DFT results

| formula | symmetry | case | functional | remark | result |
|---|---|---|---|---|---|
| Ti2TaFe | I4/mmm | - | PET-OMat-S (machine-learned potential) | - | elastic constant C44 63.61 GPa; Hill-averaged Poisson ratio 0.331; longitudinal sound speed in the polycrystalline material 5.016 km s⁻¹; isotropic aggregate VS 2.522 km s⁻¹; ΘD (elastic) 338.5 K |
| ZnSnBi₂ | P4/mmm | - | PET-OMat-S (machine-learned potential) | - | elastic constant C44 1.96 GPa; Hill-averaged Poisson ratio 0.442 |
| Fe3RhSi4 | R3 | - | HSE06 | doubtful | elastic constant C44 103.8 GPa; Hill-averaged Poisson ratio 0.245; longitudinal sound speed in the polycrystalline material 6.820 km s⁻¹; isotropic aggregate VS 3.965 km s⁻¹; ΘD (elastic) 574.4 K |
| MoAu₇ | P-6m2 | - | PET-OMat-S (machine-learned potential) | - | elastic constant C44 38.20 GPa; Hill-averaged Poisson ratio 0.402; longitudinal sound speed in the polycrystalline material 3.172 km s⁻¹; isotropic aggregate VS 1.284 km s⁻¹; ΘD (elastic) 165.8 K |
| Ta₇Au₆ | R-3m | - | EAM (force field) | - | elastic constant C44 19.84 GPa; Hill-averaged Poisson ratio 0.411; longitudinal sound speed in the polycrystalline material 3.679 km s⁻¹; isotropic aggregate VS 1.427 km s⁻¹; ΘD (elastic) 181.7 K |
| AsAt₃ | R-3 | - | PET-MAD-S 1.6+D3(BJ) (machine-learned potential) | - | elastic constant C44 6.23 GPa; Hill-averaged Poisson ratio 0.229 |
| Mg₆Pt₂Ag | P-3m1 | - | MACE-MPA-0 (machine-learned potential) | - | elastic constant C44 15.71 GPa; Hill-averaged Poisson ratio 0.369; longitudinal sound speed in the polycrystalline material 3.832 km s⁻¹; isotropic aggregate VS 1.744 km s⁻¹; ΘD (elastic) 223.6 K |
| KGaBiH | P3m1 | - | PBEsol | - | elastic constant C44 12.15 GPa; Hill-averaged Poisson ratio 0.236; longitudinal sound speed in the polycrystalline material 2.879 km s⁻¹; isotropic aggregate VS 1.691 km s⁻¹; ΘD (elastic) 189.9 K |
| ordered LaAl₀.₅Ga₀.₅O₃ | R-3 | - | SevenNet-0 (machine-learned potential) | - | elastic constant C44 73.21 GPa; Hill-averaged Poisson ratio 0.300; longitudinal sound speed in the polycrystalline material 6.336 km s⁻¹; isotropic aggregate VS 3.387 km s⁻¹; ΘD (elastic) 496.7 K |
| ordered Cd₀.₇₅Hg₀.₂₅S₀.₂₅Se₀.₇₅ | P3m1 | - | PBEsol | - | elastic constant C44 12.52 GPa; Hill-averaged Poisson ratio 0.374; longitudinal sound speed in the polycrystalline material 3.471 km s⁻¹; isotropic aggregate VS 1.557 km s⁻¹; ΘD (elastic) 173.1 K |
| B2 NiHf | Pm-3m | - | r2SCAN | - | elastic constant C44 44.43 GPa; Hill-averaged Poisson ratio 0.380; longitudinal sound speed in the polycrystalline material 4.189 km s⁻¹; isotropic aggregate VS 1.844 km s⁻¹; ΘD (elastic) 247.0 K |
| Sc₂Cu₂Ga | P4/mbm | - | PET-MAD-S 1.6 (machine-learned potential) | - | elastic constant C44 43.20 GPa; Hill-averaged Poisson ratio 0.330; longitudinal sound speed in the polycrystalline material 4.715 km s⁻¹; isotropic aggregate VS 2.377 km s⁻¹; ΘD (elastic) 309.7 K |
| Zr₆CBi | R-3 | - | SevenNet-0 (machine-learned potential) | - | elastic constant C44 14.26 GPa; Hill-averaged Poisson ratio 0.399; longitudinal sound speed in the polycrystalline material 3.729 km s⁻¹; isotropic aggregate VS 1.528 km s⁻¹; ΘD (elastic) 184.1 K |
| ordered Hf₀.₈Zr₀.₂Ir | P4/mmm | - | PET-OMat-S (machine-learned potential) | - | elastic constant C44 56.04 GPa; Hill-averaged Poisson ratio 0.391; longitudinal sound speed in the polycrystalline material 3.918 km s⁻¹; isotropic aggregate VS 1.659 km s⁻¹; ΘD (elastic) 214.8 K |
| In6N5As | P31m | - | PBEsol | - | elastic constant C44 38.95 GPa; Hill-averaged Poisson ratio 0.326; theoretical Vickers hardness (Hv, empirical model) 6.823 GPa; longitudinal sound speed in the polycrystalline material 5.097 km s⁻¹; isotropic aggregate VS 2.590 km s⁻¹; ΘD (elastic) 335.2 K |
| ordered LaCuZn₀.₅Cd₀.₅ | P-3m1 | - | MACE-MPA-0 (machine-learned potential) | - | elastic constant C44 18.10 GPa; Hill-averaged Poisson ratio 0.355; longitudinal sound speed in the polycrystalline material 3.233 km s⁻¹; isotropic aggregate VS 1.534 km s⁻¹; ΘD (elastic) 179.9 K |
| CoNi₅In₂ | I4/mmm | - | SevenNet-l3i5 (machine-learned potential) | - | elastic constant C44 74.71 GPa; Hill-averaged Poisson ratio 0.344; longitudinal sound speed in the polycrystalline material 4.978 km s⁻¹; isotropic aggregate VS 2.428 km s⁻¹; ΘD (elastic) 344.8 K |
| Sc₅PdIn₄ | P4/mmm | - | PET-OMAD-S (machine-learned potential) | - | elastic constant C44 54.18 GPa; Hill-averaged Poisson ratio 0.300; longitudinal sound speed in the polycrystalline material 4.369 km s⁻¹; isotropic aggregate VS 2.337 km s⁻¹; ΘD (elastic) 282.6 K |
| Pt₆PbAl | P4/mmm | - | PET-OMat-S (machine-learned potential) | - | elastic constant C44 61.14 GPa; Hill-averaged Poisson ratio 0.371; longitudinal sound speed in the polycrystalline material 3.759 km s⁻¹; isotropic aggregate VS 1.700 km s⁻¹; ΘD (elastic) 224.9 K |
| Ba₂IrO₄ | I4/mmm | on the lattice of Sr2IrO4 | SevenNet-l3i5 (machine-learned potential) | - | elastic constant C44 23.92 GPa; Hill-averaged Poisson ratio 0.372; longitudinal sound speed in the polycrystalline material 5.396 km s⁻¹; isotropic aggregate VS 2.439 km s⁻¹; ΘD (elastic) 337.7 K |
| Pd₄CoNi₄ | I4/mmm | - | EAM (force field) | - | elastic constant C44 77.51 GPa; Hill-averaged Poisson ratio 0.356; longitudinal sound speed in the polycrystalline material 4.686 km s⁻¹; isotropic aggregate VS 2.215 km s⁻¹; ΘD (elastic) 316.4 K |
| Fe₅Co₂Sn | I4/mmm | - | MACE-MPA-0 (machine-learned potential) | doubtful: it relaxed to a cell whose proportions differ from the given one's by over 8% | elastic constant C44 106.7 GPa; Hill-averaged Poisson ratio 0.315; longitudinal sound speed in the polycrystalline material 5.238 km s⁻¹; isotropic aggregate VS 2.723 km s⁻¹; ΘD (elastic) 388.4 K |
| Nb₂Co₃ | I4/mmm | - | PET-OMat-S (machine-learned potential) | - | elastic constant C44 65.98 GPa; Hill-averaged Poisson ratio 0.363 |
| BaRhO₆Br | P312 | - | MACE-MPA-0+D3(BJ) (machine-learned potential) | - | elastic constant C44 26.57 GPa; Hill-averaged Poisson ratio 0.361; longitudinal sound speed in the polycrystalline material 4.217 km s⁻¹; isotropic aggregate VS 1.966 km s⁻¹; ΘD (elastic) 264.0 K |
| NaIn₃P₂Te₂ | P-4m2 | on the lattice of AgIn3P2Te2 | SevenNet-l3i5 (machine-learned potential) | - | elastic constant C44 1.92 GPa; Hill-averaged Poisson ratio 0.424 |
| Al₅N₂P₂Sb | I-4m2 | - | PET-OMat-S (machine-learned potential) | - | elastic constant C44 65.15 GPa; Hill-averaged Poisson ratio 0.291; longitudinal sound speed in the polycrystalline material 6.907 km s⁻¹; isotropic aggregate VS 3.751 km s⁻¹; ΘD (elastic) 481.9 K |
| Fe5GaGe2 | I4/mmm | - | PBEsol | - | elastic constant C44 141.4 GPa; Hill-averaged Poisson ratio 0.281; longitudinal sound speed in the polycrystalline material 6.511 km s⁻¹; isotropic aggregate VS 3.595 km s⁻¹; ΘD (elastic) 533.0 K |
| MnCu₅P | P4/mmm | - | MACE-MPA-0 (machine-learned potential) | - | elastic constant C44 56.53 GPa; Hill-averaged Poisson ratio 0.342; longitudinal sound speed in the polycrystalline material 5.007 km s⁻¹; isotropic aggregate VS 2.457 km s⁻¹; ΘD (elastic) 347.9 K |
| BaFeSeO₆ | P312 | on the lattice of BaFeTeO6 | r2SCAN | - | elastic constant C44 32.31 GPa; largest local magnetic moment (spin contribution) 1.882 Bohr magnetons; Hill-averaged Poisson ratio 0.257; longitudinal sound speed in the polycrystalline material 5.517 km s⁻¹; isotropic aggregate VS 3.155 km s⁻¹; ΘD (elastic) 428.2 K |
| Mn3Co4Si | P4/mmm | - | SevenNet-l3i5 (machine-learned potential) | doubtful: it relaxed to a cell whose proportions differ from the given one's by over 8% | elastic constant C44 185.1 GPa; Hill-averaged Poisson ratio 0.297; longitudinal sound speed in the polycrystalline material 5.705 km s⁻¹; isotropic aggregate VS 3.067 km s⁻¹; ΘD (elastic) 458.4 K |
| CoPd₆Al | P4/mmm | - | PET-OMat-S (machine-learned potential) | not the ground state | elastic constant C44 83.65 GPa; highest phonon frequency at q = 0 for the cell used in the calculation 221.0 cm⁻¹; Hill-averaged Poisson ratio 0.347; longitudinal sound speed in the polycrystalline material 4.743 km s⁻¹; isotropic aggregate VS 2.296 km s⁻¹; ΘD (elastic) 314.0 K |
| Sr3FeNb2O9 | P-3m1 | - | PET-OMat-S (machine-learned potential) | - | elastic constant C44 66.57 GPa; Hill-averaged Poisson ratio 0.156; longitudinal sound speed in the polycrystalline material 5.623 km s⁻¹; isotropic aggregate VS 3.590 km s⁻¹; ΘD (elastic) 497.0 K |